DFT results

| Formula | Symmetry | System | Functional | Calculated VBM–CBM gap [eV] |
|---|---|---|---|---|
| ordered Ta$_{0.625}$Nb$_{0.375}$ | #123 | (110) face, 7.0 Å thick | PBEsol | 0.00 |